1. Cu deposition on the (111) face of Cu via thermal ALD half-cycles of Cu(acac)2 and CH3CH(CH3)OH, doses: 10 Pa for 2 s then 100 Pa for 10 s, with 5 s purges, acac: acetylacetonate: a mean-field microkinetic model on optB88-vdW//rev-vdW-DF2 (worse than guessing on published processes) (remark: this model missed its lab check; the precursor already loosens a ligand as it lands; the model has no sink for the precursor's carbon, so any that stays limits growth; no growth of Cu, with solid C favoured; that may be false, as this functional puts deposition too far uphill) net Cu growth per cycle (200 °C) 0.016 atoms/nm², net Cu growth per cycle (300 °C) 0.00 atoms/nm², net Cu growth per cycle (400 °C) 0.00 atoms/nm²